First-principles data

[r²SCAN] diaspore-type scandium oxyhydroxide: lattice thermal conductivity along a at 300 K by the Boltzmann equation in r2SCAN = 11.63 W/(m K), lattice thermal conductivity along b at 300 K by the Boltzmann equation in r2SCAN = 26.34 W/(m K), lattice thermal conductivity along c at 300 K by the Boltzmann equation in r2SCAN = 10.99 W/(m K), free path beyond which half of the heat is carried at 300 K by the Boltzmann equation in r2SCAN = 37.4 nm, mean lattice thermal conductivity with one isotope of each element at 300 K by the Boltzmann equation in r2SCAN = 16.34 W/(m K), share of the heat-carrying phonons' scattering that is by four-phonon collisions at 300 K by the Boltzmann equation in r2SCAN = 4.9 %
[r²SCAN] wurtzite magnesium selenide in No. 186: lattice thermal conductivity along a at 300 K by the Boltzmann equation in r2SCAN = 23.59 W/(m K), lattice thermal conductivity along b at 300 K by the Boltzmann equation in r2SCAN = 23.59 W/(m K), lattice thermal conductivity along c at 300 K by the Boltzmann equation in r2SCAN = 27.50 W/(m K), free path beyond which half of the heat is carried at 300 K by the Boltzmann equation in r2SCAN = 87.4 nm, mean lattice thermal conductivity with one isotope of each element at 300 K by the Boltzmann equation in r2SCAN = 27.47 W/(m K), share of the heat-carrying phonons' scattering that is by four-phonon collisions at 300 K by the Boltzmann equation in r2SCAN = 18.3 %
[r²SCAN] BeInAlTe4 in I-4: lattice thermal conductivity along a at 300 K by the Boltzmann equation in r2SCAN = 5.59 W/(m K), lattice thermal conductivity along b at 300 K by the Boltzmann equation in r2SCAN = 5.59 W/(m K), lattice thermal conductivity along c at 300 K by the Boltzmann equation in r2SCAN = 5.55 W/(m K), free path beyond which half of the heat is carried at 300 K by the Boltzmann equation in r2SCAN = 100.2 nm, mean lattice thermal conductivity with one isotope of each element at 300 K by the Boltzmann equation in r2SCAN = 5.70 W/(m K), share of the heat-carrying phonons' scattering that is by four-phonon collisions at 300 K by the Boltzmann equation in r2SCAN = 6.1 %
[r2SCAN+rVV10] tetragonal Mg2TeS in No. 122: lattice thermal conductivity along a at 300 K by the Boltzmann equation in r2SCAN = 8.57 W/(m K), lattice thermal conductivity along b at 300 K by the Boltzmann equation in r2SCAN = 8.57 W/(m K), lattice thermal conductivity along c at 300 K by the Boltzmann equation in r2SCAN = 8.22 W/(m K), free path beyond which half of the heat is carried at 300 K by the Boltzmann equation in r2SCAN = 139.7 nm, mean lattice thermal conductivity with one isotope of each element at 300 K by the Boltzmann equation in r2SCAN = 8.78 W/(m K), share of the heat-carrying phonons' scattering that is by four-phonon collisions at 300 K by the Boltzmann equation in r2SCAN = 10.1 %
[r²SCAN] monoclinic Sr2TmTaO6 in No. 14: lattice thermal conductivity along a at 300 K by the Boltzmann equation in r2SCAN = 3.37 W/(m K), lattice thermal conductivity along b at 300 K by the Boltzmann equation in r2SCAN = 3.36 W/(m K), lattice thermal conductivity along c at 300 K by the Boltzmann equation in r2SCAN = 3.45 W/(m K), free path beyond which half of the heat is carried at 300 K by the Boltzmann equation in r2SCAN = 18.9 nm, mean lattice thermal conductivity with one isotope of each element at 300 K by the Boltzmann equation in r2SCAN = 3.43 W/(m K), share of the heat-carrying phonons' scattering that is by four-phonon collisions at 300 K by the Boltzmann equation in r2SCAN = 10.5 %
[r2SCAN+rVV10] Al4GeSb2Te in I-42m: lattice thermal conductivity along a at 300 K by the Boltzmann equation in r2SCAN = 28.82 W/(m K), lattice thermal conductivity along b at 300 K by the Boltzmann equation in r2SCAN = 28.82 W/(m K), lattice thermal conductivity along c at 300 K by the Boltzmann equation in r2SCAN = 27.08 W/(m K), free path beyond which half of the heat is carried at 300 K by the Boltzmann equation in r2SCAN = 324.4 nm, mean lattice thermal conductivity with one isotope of each element at 300 K by the Boltzmann equation in r2SCAN = 29.42 W/(m K), share of the heat-carrying phonons' scattering that is by four-phonon collisions at 300 K by the Boltzmann equation in r2SCAN = 11.5 %
[r²SCAN] monoclinic Pb3GeO5 in No. 4: lattice thermal conductivity along a at 300 K by the Boltzmann equation in r2SCAN = 0.85 W/(m K), lattice thermal conductivity along b at 300 K by the Boltzmann equation in r2SCAN = 0.78 W/(m K), lattice thermal conductivity along c at 300 K by the Boltzmann equation in r2SCAN = 0.99 W/(m K), free path beyond which half of the heat is carried at 300 K by the Boltzmann equation in r2SCAN = 10.4 nm, mean lattice thermal conductivity with one isotope of each element at 300 K by the Boltzmann equation in r2SCAN = 0.88 W/(m K), share of the heat-carrying phonons' scattering that is by four-phonon collisions at 300 K by the Boltzmann equation in r2SCAN = 19.7 %
[r²SCAN] tetragonal AgCuHgGeTe4 in No. 82 (remark: without scattering by electrons): lattice thermal conductivity along a at 300 K by the Boltzmann equation in r2SCAN = 1.42 W/(m K), lattice thermal conductivity along b at 300 K by the Boltzmann equation in r2SCAN = 1.42 W/(m K), lattice thermal conductivity along c at 300 K by the Boltzmann equation in r2SCAN = 1.41 W/(m K), mean lattice thermal conductivity with one isotope of each element at 300 K by the Boltzmann equation in r2SCAN = 1.42 W/(m K), lattice thermal conductivity in its best direction at 300 K by the Boltzmann equation in r2SCAN = 1.42 W/(m K)